compound	symmetry	case	method	remark	result
amorphous Al2O3 with 7.2 OH per nm²	-	reaction [C2H3O2]* + MoO2Br2 → Br* + [C2H3O2]MoO2Br* at a full inhibitor layer of acetic acid (bound by AcOH + OH* → C2H3O2* + H2O; 5.4 per nm²), 1.11 nm² cell	HSE06-D3(BJ)//r2SCAN+rVV10	not checked against measurements; from a constrained structure, not a true saddle; one patch of a glass that a learned potential made; the reference layer relaxed to a lower form; the slab has a lower form	transition-state level, with the zero of energy at the separated reactants 0.41 eV; barrier height measured from the adsorbed state 1.41 eV
Cu(CH3NC(CH3)NCH2) adsorbed on Al-terminated θ-CuAl2(001)	-	-	r2SCAN+rVV10//rev-vdW-DF2	the same calculation in rev-vdW-DF2 missed its lab check; some starts fell apart, so it may be short-lived	formation energy relative to Cu(s), CH4(g), NH3(g) and H2(g) 4.02 eV
amorphous InGaZnO_x (In/Ga/Zn molar ratio 2/1/2)	-	Zn atom (bonded to 4 O; 3.51 Å from the defect) at an O vacancy (charge 0; the missing O was bonded to 2 In and 2 Zn; nearest metals Zn at 1.6 Å, Zn at 1.7 Å, In at 1.9 Å, In at 2.6 Å and Ga at 3.4 Å)	HSE06 on r2SCAN geometries	such values missed their lab check; a learned potential made the glass	⁶⁷Zn quadrupole coupling constant (C_Q) 17.7 MHz
cubic LaPd3S4	Pm-3n	geometry optimized at the r²SCAN level	HSE06 hybrid DFT	-	resistivity–mean free path product, constant-λ approximation 29.6 ×10⁻¹⁶ Ω m²
β-Si3N4(0001) with 6.0 NH2 and 6.0 NH per nm²	-	Ru atom (in C5H5Ru; bonded to 5 C, and to 2 N of the surface) of the adsorbed product of the step N-H* + RuCp2 → N-Ru(C5H5)* + CpH, coverage 0.67 per nm²	r2SCAN+rVV10	the product may have lower forms	minimum bond distance r_min(Ru–C) 2.09 angstrom; d_max(Ru–C) 2.22 angstrom; shortest adsorbate–surface Ru–N distance 1.94 angstrom; longest adsorbate–surface Ru–N bond 2.50 angstrom; vertical distance above the highest heavy atom of the adsorbate-free surface 1.3 angstrom
bare W(110)	-	tricarbonyl(trimethylenemethane)ruthenium adsorbed on a full inhibitor layer of acetic acid (bound by AcOH → C2H3O2* + ½ H2; 7.4 per nm²), 1.48 nm² cell, gas at 10 Pa	transition-state theory on optB88-vdW//r2SCAN+rVV10	not checked against measurements; with estimated vibrations	log10 of the equilibrium fractional coverage by the intact molecule at 250 °C, ignoring reactions -9.9
tetragonal WSi2	I4/mmm	randomly located oxygen interstitial defects (O_i), 5.8 for every 100 atomic sites of the perfect crystal	r2SCAN on PBEsol geometries	-	g(EF), electronic density of states per atom at the Fermi level 0.097 states/(eV atom)
amorphous In-Ga-Zn oxide (In:Ga:Zn = 3:2:1)	-	O atom (bonded to 2 In and 1 Zn at 1.91 to 2.12 Å), defect-free, quenched sample 1	LAK on r2SCAN geometries	such values missed their lab check; a learned potential made the glass	NQCC C_Q for ¹⁷O 4.34 MHz
amorphous InGaZnO_x (In/Ga/Zn molar ratio 4/1/1)	-	O atom (neighbours Ga at 1.90 Å (which has 6 O), Zn at 1.96 Å (5 O), In at 2.02 Å (5 O); 3.18 Å from the defect) at an O vacancy (charge +2; the missing O was bonded to 3 In and 1 Zn; nearest metals In at 2.4 Å, In at 2.6 Å, Zn at 2.6 Å, In at 2.7 Å and In at 3.3 Å)	r2SCAN ΔSCF	not checked against measurements; a learned potential made the glass; without the cell's charged background, about 0.2 eV higher per unit of positive charge	O 1s core-level shift (CLS) from the mean O binding energy in the pristine film -0.28 eV
Ti + Zn system (two neutral atoms in free space)	-	energies in the center-of-mass system, collision at zero impact parameter, lowest state found	scalar-relativistic r2SCAN	not checked against measurements	classical turning point at 300 eV 0.727 angstrom; classical turning point at 1000 eV 0.521 angstrom; classical turning point at 3000 eV 0.3592 angstrom
gas-phase oxygen transfer Ir(C2H4)Cp + N2O → IrO(C2H4)Cp + N2	-	-	ωB97M-V//ωB97X-D3(BJ)	this method missed its lab check on activation energies; spin-contaminated	singlet TS enthalpy relative to isolated reactants (T = 298 K) 39.7 kJ/mol
the gas-phase dissociative electron attachment e⁻ + N2H2 → N2H⁻ (as loosely held pieces) + H	-	parent molecule: diazene	r2SCAN-D4//ωB97X-D3(BJ)	not checked against measurements	thermochemical reaction threshold ΔE(0 K) 1.67 eV
a parallel bilayer of GaSe sliding from AbbA BccB to AbbA CaaC stacking	-	sites lettered from the bottom, anions in capitals	rev-vdW-DF2	not checked against measurements; sensitive to the choice of valence shells	interlayer binding energy 15.57 meV/Å^2; E_barrier for interlayer sliding 14.39 meV per unit cell; sliding barrier per area ΔE/A 1.161 meV/Å^2; τ_max for interlayer sliding 267 MPa
a shorted capacitor of tetragonal (P4mm) PbTiO3 (001) between SrO-ended SrRuO3(001) electrodes	-	17 cation planes thick, ending in TiO2, cubic perovskite SrRuO3 strained to fit the film, abrupt single-domain model, planes counted from the interface that the polarization points away from	r2SCAN+rVV10	not checked against measurements	Fermi-level density of states of cation layer 1 0.011 per eV per cation; Fermi-level density of states of cation layer 2 0.0019 per eV per cation; Fermi-level density of states of cation layer 3 0.00020 per eV per cation; Fermi-level density of states of cation layer 4 6e-05 per eV per cation; Fermi-level density of states of cation layer 5 1.1e-05 per eV per cation; Fermi-level density of states of cation layer 6 1.5e-06 per eV per cation
ordered In0.125Al0.875N	#8	substitutional Er impurity at the In site, alloy with an ordered atomic arrangement	r2SCAN meta-GGA	-	shortest Er–N bond length, q = +1 2.11 angstrom; erbium displacement from the lattice site in the +1 charge state 0.14 angstrom; shortest Er–N bond length, q = 0 2.12 angstrom; erbium displacement from the lattice site in the 0 charge state 0.04 angstrom
reaction MoH2Cp2* → MoHCp2* + H* on Mo(110) precovered with 11.4 NH per nm²	-	1.75 nm² of surface per periodic cell	harmonic transition-state theory on RPBE//rev-vdW-DF2	may be too fast, as any rise to the separated fragments isn't counted	log10(reaction probability per collision from the gas) at 300 °C, site blocking by the layer ignored -31.7
displacement of 2 H2O from aqueous [Fe(H2O)6]³⁺ by one C4H4O5²⁻ ion to form [Fe(C4H4O5)(H2O)4]⁺	-	ligand, in any protonation state: L-malate	r2SCAN-D4/SMD//B3LYP-D4 with no outer waters	the same calculation in ωB97M-V/SMD missed its lab check; the method's mean absolute error on like measurements is 8.8 log units	log₁₀ K_bind (25 °C) 31.2
amorphous In-Ga-Zn oxide (In:Ga:Zn = 1:2:1)	-	In atom (bonded to 5 O; to 6 O without the defect; 3.83 Å from the defect) at interstitial H (charge -1; as a hydroxyl; nearest metals Ga at 2.3 Å, In at 2.5 Å, Ga at 2.6 Å, In at 2.8 Å and Ga at 2.9 Å)	r2SCAN meta-GGA	such values missed their lab check, which had only other elements; a learned potential made the glass; it may ionize in a larger cell; metals trap two of the electrons, and in HSE06 such forms are almost never as stable as charge +1; includes a lasting rearrangement of the glass	QCC C_Q for In-115 180 MHz; η (EFG) 0.76
amorphous In-Ga-Zn oxide (In:Ga:Zn = 10:1:1)	-	O atom (bonded to 2 In, 1 Ga and 1 Zn; 3.58 Å from the defect) at an O vacancy holding one H (charge +1; as H on metal; the missing O was bonded to 2 In, 1 Ga and 1 Zn; nearest metals In at 2.1 Å, Zn at 2.2 Å, In at 2.2 Å, Ga at 2.4 Å and In at 3.6 Å)	LAK on r2SCAN geometries	such values missed their lab check; a learned potential made the glass	NQCC C_Q for ¹⁷O 2.77 MHz
aqueous-phase scission of the germanium–silicon bond in GeH(GeH3)(SiH3)-SiH3 (a molecular model for SiGe) by the F⁻ ion	-	with 3 extra explicit water molecules and 1 M etchant, via a direct route with no adduct, other than the lowest route identified	ωB97M-V/C-PCM//B3LYP-D4	this method missed its lab check; rough, as a constrained structure stands in for a saddle; ωB97M-V's barriers for Ge and SiGe are far above those from measured etch rates	Δ‡G at 25 °C (greatest increase from the reactants or any preceding local minimum) 175.6 kJ/mol
gas-phase reaction NH3 + SiCl(OSiH3)3 → HCl + Si(NH2)(OSiH3)3	-	second reactant: a molecular model of a chloride; surface modeled: silica	r2SCAN-D4//ωB97X-D3(BJ)	not checked against measurements; the saddle lies below the separated products	singlet TS enthalpy relative to isolated reactants (T = 298 K) 31.3 kJ/mol
amorphous In-Ga oxide (In:Ga = 1:1)	-	O atom (bonded to 3 In and 1 Ga; 2.88 Å from the defect) at an O vacancy holding one H (charge +1; as H on metal; the missing O was bonded to 1 In and 2 Ga; nearest metals Ga at 1.8 Å, In at 2.0 Å, Ga at 2.7 Å, Ga at 3.0 Å and In at 3.2 Å)	LAK on r2SCAN geometries	such values missed their lab check; a learned potential made the glass; the sign means little, as η is near 1	NQCC C_Q for ¹⁷O -2.30 MHz
amorphous HfO2 on monolayer WSe2	-	Se atom (bonded to 3 W at 2.52 to 2.56 Å; 3.0 Å from the defect's centre; 1.8 Å into the monolayer WSe2 from the interface) at a Se vacancy (charge -2; 1.6 Å into the monolayer WSe2 from the interface) in a stack	r2SCAN ΔSCF on HSE06+D3(BJ) geometries	atoms' shifts narrowly missed their lab check; one small model of the interface	Se 3d core-level shift relative to the same atom in the defect-free structure -0.70 eV
amorphous fluorinated silicon oxide (SiOF) with 7 at.% fluorine (simulation cell Si36F8O68)	-	one Cl2 molecule, guest in the most stable position of one cell, its centre 3.03 Å from the nearest atom of the empty glass, nearest guest–host pair Cl–O at 2.97 Å	r2SCAN+rVV10	not checked against measurements; the glass is a bond-switching model	energy of solution from the gas phase (negative if energetically favourable) -0.49 eV; zero-point correction to the dissolution energy 0.03 eV